formula	space group	case	method	donor level (+/0) above E$_{v}$ [eV]	donor level (+/0) below E$_{c}$ [eV]	acceptor level (0/−) above E$_{v}$ [eV]	acceptor level (0/−) below E$_{c}$ [eV]
strontium germanate (SrGeO$_{3}$)	P$\bar{1}$, triclinic	aluminum replacing germanium, on the 2i (0.24, 0.2, 0.86) site	r2SCAN with HSE06 band edges	0.65	4.60	1.53	3.72